First-principles data

We ran HSE06 on interstitial H near the interface of amorphous SiO2 on β-Ga2O3(-201) (1.6 Å into the amorphous SiO2 from interface 2, bonded to 1 O at charge +1, bonded to 1 Ga at charge -1) (remark: one site in one model; one charge is only metastable; the H stays a proton, with its electrons on the stack's own atoms; not converged with the cell's size; its depth differs with its charge; this method missed its lab check; includes rebonding) and found that its vertical level above valence band of β-Ga2O3 (charge 0 to +1) is 1.64 eV, its lattice relaxation energy following the vertical 0 → +1 transition is 4.13 eV and its configuration-coordinate difference ΔQ between the +1 and 0 charge states is 22.8 amu^½ Å.